First-principles data

the reaction Rh(MeCp)(chd)* + O* → Rh(cyclo[CH2CHCHCHCHCH])(MeCp)* + OH* on Rh(211) (chd: 1,3-cyclohexadiene) was studied in harmonic transition-state theory on rev-vdW-DF2 (remark: this method missed its lab check on barriers; a bond is so stretched that an adsorbate may be little more than its pieces), where its base-10 logarithm of the per-site reverse rate constant in s⁻¹ at 300 °C and unit coverages equals -15.5.
Within harmonic transition-state theory on optB88-vdW//rev-vdW-DF2, the decomposition of SiCl4* to SiCl3* + Cl* over silicon-terminated tetragonal MoSi2(112) with preadsorbed nitrogen (7.3 atoms/nm²) (1.24 nm² cell) (remark: the same calculation in rev-vdW-DF2 missed its lab check on clean surfaces' barriers; the surface itself rearranges; the layer rearranges into a lower form than its reference; the layer has a lower arrangement that the search missed; may include a further rebuilding of the surface) is found to have a base-10 logarithm of the per-site reverse rate constant in s⁻¹ at 300 °C and unit coverages of -2.2.
AlFI3(a) → AlI3(a) + F(a) on IrAl(110)-Al/Ir was studied in harmonic transition-state theory on r²SCAN+rVV10//rev-vdW-DF2 (remark: the same calculation in rev-vdW-DF2 missed its lab check on barriers; the barrier may be far too high, as the path may not begin at the reactant's lowest pose; only an estimate, as no saddle converged), where its base-10 logarithm of the per-site reverse rate constant in s⁻¹ at 300 °C and unit coverages equals 6.1.
Within harmonic transition-state theory on rev-vdW-DF2, CH3CCH(ads) → CH2CCH(ads) + H(ads) on Al-terminated RuAl(100) (remark: this method missed its lab check on barriers) is found to have a base-10 logarithm of the per-site reverse rate constant in s⁻¹ at 300 °C and unit coverages of 1.6 and a log10 of the probability of reaction per surface impingement from the gas at 300 °C of -1.7.
the reaction CHC* → CH* + C* on Mo(110) precovered with 6.2 O per nm² (1.12 nm² cell) was studied in harmonic transition-state theory on rev-vdW-DF2 (remark: this method missed its lab check on clean surfaces' barriers; the layer rearranges into a higher form than its reference, and a lower one may exist), where its base-10 logarithm of the per-site reverse rate constant in s⁻¹ at 300 °C and unit coverages equals -1.7.
Within harmonic transition-state theory on optB88-vdW//rev-vdW-DF2, the reaction Ru(C2H4)Cl(CO)3* → RuCl(CO)3* + C2H4* on Ru(0001) (remark: the same calculation in rev-vdW-DF2 missed its lab check on barriers; only an estimate, as no saddle converged) is found to have a base-10 logarithm of the per-site reverse rate constant in s⁻¹ at 300 °C and unit coverages of 3.3.
Within harmonic transition-state theory on optB88-vdW//rev-vdW-DF2, the reaction AlI3* + CoCl2* → AlClI3* + CoCl* on the Al/Co-terminated CoAl(110) surface (remark: the same calculation in rev-vdW-DF2 missed its lab check on barriers; the program warned about an electronic state; close to its periodic image, so may depend on the cell's size; only an estimate, as no saddle converged) is found to have a base-10 logarithm of the per-site reverse rate constant in s⁻¹ at 300 °C and unit coverages of 11.9.
Within harmonic transition-state theory on RPBE//rev-vdW-DF2, SiF3I(a) → SiF3(a) + I(a) on NiSi(111)-Ni/Si is found to have a base-10 logarithm of the per-site reverse rate constant in s⁻¹ at 300 °C and unit coverages of -4.0 and a log10 of the probability of reaction per surface impingement from the gas at 300 °C of -9.8.
Within harmonic transition-state theory on rev-vdW-DF2, CCN(a) → CN(a) + C(a), CoSi(100), Co/Si termination (remark: this method missed its lab check on barriers; the surface itself rearranges) is found to have a base-10 logarithm of the per-site reverse rate constant in s⁻¹ at 300 °C and unit coverages of 4.4.
Within harmonic transition-state theory on rev-vdW-DF2, the reaction SiClN(CH3)2* → N(CH3)2* + SiCl* on Si/Ti-terminated C54-TiSi2(131) (axes a < b < c) (remark: this method missed its lab check on barriers; only an estimate, as no saddle converged; a reactant or product has no intact minimum) is found to have a base-10 logarithm of the per-site reverse rate constant in s⁻¹ at 300 °C and unit coverages of 10.2.
the dissociation of adsorbed CHCHCHCC into adsorbed C2H2 and CHCC on the Si-terminated NbSi2(10-12) surface was studied in harmonic transition-state theory on RPBE//rev-vdW-DF2 (remark: the surface itself rearranges; the barrier may be far too high, as the path may not begin at the reactant's lowest pose), where its base-10 logarithm of the per-site reverse rate constant in s⁻¹ at 300 °C and unit coverages equals 0.1.
Within harmonic transition-state theory on RPBE//rev-vdW-DF2, the elementary step *IrCl(CO)3 + *Zn(C2H5) → *Zn(C2H5)Cl + *Ir(CO)3 on the Ir(111) surface (remark: a bond is so stretched that an adsorbate may be little more than its pieces; no saddle, and the path may rise further) is found to have a base-10 logarithm of the per-site reverse rate constant in s⁻¹ at 300 °C and unit coverages of 10.2.
the reaction Al(CH3)(Cp)* → Al(CH3)* + (Cp)* on Al-terminated θ-CuAl2(001) was studied in harmonic transition-state theory on rev-vdW-DF2 (remark: this method missed its lab check on barriers), where its base-10 logarithm of the per-site reverse rate constant in s⁻¹ at 300 °C and unit coverages equals 9.0.
the reaction AlFI2* → AlFI* + I* on Al/Rh-terminated RhAl(110) was studied in harmonic transition-state theory on RPBE//rev-vdW-DF2 (remark: a pose with a barely broken bond is lower), where its base-10 logarithm of the per-site reverse rate constant in s⁻¹ at 300 °C and unit coverages equals 9.9.
Within harmonic transition-state theory on r²SCAN+rVV10//rev-vdW-DF2, the dissociation of adsorbed Mo(PF3)6 into adsorbed Mo(PF3)5 and PF3 on the Si-terminated Mo3Si(110) surface (remark: the same calculation in rev-vdW-DF2 missed its lab check on barriers; a ligand is bound by another atom than usual) is found to have a base-10 logarithm of the per-site reverse rate constant in s⁻¹ at 300 °C and unit coverages of -8.5.
the decomposition of adsorbed Mo(C6H6)(NH3) to adsorbed Mo(NH3) and C6H6 over the Mo/N-terminated (001) surface of β-Mo2N was studied in harmonic transition-state theory on RPBE//rev-vdW-DF2, where its base-10 logarithm of the per-site reverse rate constant in s⁻¹ at 300 °C and unit coverages equals 2.3.